With r²SCAN ΔSCF on r²SCAN+rVV10 geometries, we obtain for an F atom (bonded to Hf of the surface) of reacted SF4 (split into F3S (on O) and F (on Hf)) on surface-hydroxylated m-HfO2(-111) (2.3 OH_t and 2.3 OH_br per nm²) (coverage 0.76 per nm²) (remark: its lab check passed, but had no case like this; other products may be lower) a BE(F 1s) relative to E_vac of the surface prior to adsorption (single-line experimental calibration) of 688.83 eV.